r²SCAN gives orthorhombic Be3ZnO4 in Amm2 (+1.5% strain applied along the [010] axis) a harmonic average of the effective mass of holes over crystal directions of 1.387 m0.
In experiments on CoPt (CuAu type, P4/mmm), the saturation moment per atom is 1 μB (0 K, ordered state). GGA-PBE gives cubic CoPt in Pm-3m a magnetic moment of 1.2 Bohr magnetons per atom.